First-principles data

ωB97X-D3(BJ) run on gaseous Ni(OH)(hfac), name: (hexafluoroacetylacetonato)(hydroxo)nickel finished: minimum center–ligand bond length r(Ni–O) = 1.745 Å, maximum Ni–O distance (central atom to ligand) = 1.975 Å, smallest angle between two Ni–O bonds at the same Ni atom = 93 deg, widest O–Ni–O angle = 158 deg